Computed values

r2SCAN+rVV10 gives the band of the rock of CH3 bonded to Ge (2 modes per cell) at the reacting site after the step SiH3CH3(g) → SiH3* + CH3* (at neighbouring atoms of two dimers in one row (bare Ge and bare Ge)) on (001) face of silicon (2×1 structure, rest of the surface covered with H) (cell area 2.4 nm²) (remark: not checked against measurements; this method's intensities are noisy on Si and Ge, and weak ones by twofold or more; the product may have lower forms) an IR intensity per cell with the field normal to the surface of 0.0 km/mol.

PBEsol predicts that the band of the skeletal bend at C bonded to Mo and O (mixed with the skeletal bend at Mo bonded to five C and O; the 3rd highest in wavenumber of 4 such; one mode per cell) at the reacting site after the step Mo(CO)6 → Mo(CO)5* + CO on (101) surface of α-cristobalite SiO₂ with 4.9 Q³ silanols/nm² (cell area 1.6 nm²) (remark: not checked against measurements; the product may have lower forms; rough, from few k-points) has an IR intensity per cell summed over both in-plane directions of 5.4 km/mol.